Calculated properties

| compound | space group | case | theory | remark | result |
|---|---|---|---|---|---|
| Ta | P42/mnm | Ru migration by the interstitial mechanism | r²SCAN | not checked against measurements | solution energy at the highest saddle point, relative to bulk Ru 3.36 eV |
| gas-phase dissociative ionization e⁻ + toluene → Ph + CH3⁺ + 2 e⁻ | - | - | CCSD(T)//ωB97X-D3(BJ) | - | 0 K thermochemical threshold energy 14.19 eV |
| zinc-blende GaAs | - | gallium–arsenic divacancy (V_Ga–V_As), charge -1, spin 1/2, about Cs symmetry, nucleus: Ga with 4 As at 2.46 Å, 4.03 Å from the atom with the most spin, mean of 2 alike | PBEsol on HSE06 geometries | this charge is never the stable one; the isotropic part lacks core polarization | Fermi contact term for ⁶⁹Ga 66.2 MHz; Ga-69 dipolar hyperfine constant A_dip (A∥ = A_iso + 2A_dip) 4.00 MHz |
| lanthanum interstitial in amorphous Si3N4 | - | Fermi level at mid-gap | HSE06 on r2SCAN geometries | not checked against measurements; a learned potential made the glass; the guest binds to a flaw of the glass in some cells | preferred charge state 1 e |
| isolated neutral K–Zn atom pair | - | lowest electronic state found, relative to the separate atoms | scalar-relativistic MP2 | not checked against measurements | interaction energy ΔE_int at 0.5 Å 1091.9 eV; interaction energy ΔE_int at 0.6 Å 580.5 eV; interaction energy ΔE_int at 0.7 Å 328.8 eV; interaction energy ΔE_int at 0.8 Å 200.7 eV; interaction energy ΔE_int at 0.9 Å 129.5 eV; interaction energy ΔE_int at 1 Å 86.08 eV |
| Ge-Sn bond breaking by F⁻(aq) in GeSn modeled as a GeF3-SnH3 cluster | - | 3 further explicit waters, etchant at 1 mol/L, associative path | PBE0-D3(BJ)/SMD//B3LYP-D4 | this method missed its lab check | ΔGRC relative to isolated reactants (T = 25 °C) 40.5 kJ mol⁻¹; ΔG for forming the first intermediate, an adduct, from the separate reactants at 25 °C 5.8 kJ mol⁻¹; Gibbs energy at 25 °C of the second transition state, where the germanium–oxygen bond forms, referenced to infinitely separated reactants 20.2 kJ mol⁻¹; second-intermediate free energy referenced to the free reactants (adduct, 25 °C) 16.9 kJ mol⁻¹; Gibbs free energy of TS3 (Ge-Sn bond cleavage) relative to the separated reactants at 25 °C 108.2 kJ mol⁻¹; INT3 free energy at 25 °C referenced to infinitely separated reactants (after bond scission, with a new group on the reaction center) 97.0 kJ mol⁻¹ |
| initially clean amorphous InGaZnO4 after adsorption of 12.0 HCl/nm² | - | 1.16 nm² cell | r2SCAN+rVV10 | a rebuilt layer, which a real surface needn't reach; one patch of a glass that a learned potential made | mean Bader charge per added hydrogen atom bonded to 1 O 0.62 e; average H-O distance for added H with 1 bonded O neighbors 0.984 Å |
| SiOCN glass (H atomic fraction 11%, model stoichiometry Si40O40N18C10H14) | - | reaction Si-N + NH3 → Si-NH2 + H-N of one molecule with one Si-N bond, at one 1.75 Å bond picked for a low transition state and for a low product, with the attacked Si bonded to 2 O and 2 N, and the leaving N to 3 Si at angles of 125° and 126° to the bond | PBE0-D3(BJ) on r2SCAN+rVV10 geometries | barely checked against measurements; the glass is a bond-switching model; probably about 0.2 eV too low, to judge by coupled cluster on molecules | transition-state energy relative to the gas-phase molecule and pristine glass 0.46 eV; ETS − E(lowest state of the molecule beside the bond) 1.12 eV |
| CHC(a) → C2(a) + H(a) on the Mo(111) facet | - | - | rev-vdW-DF2 | - | C–H distance in the transition state, breaking bond 1.50 Å; TS imaginary mode frequency with a frozen slab (absolute value) 1012 cm^-1; net Bader charge on the adsorbate in the activated complex -1.73 e; zero-point energy contribution to the forward activation barrier -0.11 eV |
| wurtzite ZnO | - | iron dopant on a zinc site, charge +1, spin 5/2, about C3v symmetry, nucleus: Zn with 4 O at 1.95 to 2.04 Å, 3.24 Å from the atom with the most spin, mean of 3 alike | DD-PBE0 on HSE06 geometries | - | ⁶⁷Zn quadrupolar coupling constant CQ 14.2 MHz; net spin within the atom's Voronoi cell 0.005 electrons |
| amorphous In-Ga-Zn oxide (In:Ga:Zn = 1:2:1) | - | Zn atom (bonded to 5 O; 2.67 Å from the defect) at interstitial H (charge +1; as a hydroxyl; nearest metals Ga at 2.4 Å, Zn at 2.7 Å, In at 2.7 Å, Ga at 2.8 Å and In at 3.0 Å) | HSE06 on r2SCAN geometries | such values missed their lab check; a learned potential made the glass; the sign means little, as η is near 1 | ⁶⁷Zn C_Q 15.3 MHz |
| homogeneous gas reaction in which RhCl(CO) oxidatively adds SiH2Cl2 to afford Rh(SiH2Cl)Cl2(CO) | - | - | transition-state theory with Eckart tunneling on PBE0-D3(BJ)//ωB97X-D3(BJ) | the same calculation in ωB97M-V missed its lab check on rates; a lower saddle may exist; needs a change of spin, so may be far slower; overstated, as the saddle lies below the reactants; may be far slower at low pressure | log10 k (k in cm³ molecule⁻¹ s⁻¹, 100 °C, singlet path, high-pressure limit) -11.5; log10 k (k in cm³ molecule⁻¹ s⁻¹, 200 °C, singlet path, high-pressure limit) -12.1; log10 k (k in cm³ molecule⁻¹ s⁻¹, 300 °C, singlet path, high-pressure limit) -12.5; log10 k (k in cm³ molecule⁻¹ s⁻¹, 400 °C, singlet path, high-pressure limit) -12.8 |